Calculated properties

## zinc-blende HgSe (F-43m)
PBE+D3(BJ) results
calculated energy band gap: 0.00 eV
measured: band gap 0.0 eV (zero-gap material)

## SnSi4C5 (No. 8), N dopant on a C site (site 3 of 5), 1 in every 15 substituted
DFT (PBEsol) results
lattice constant a: 10.49 Å
lattice constant b: 3.148 Å
c: 7.771 Å
average distance from the impurity site to the 2 nearest atoms: 1.829 Å
volume change per atom: -0.727 %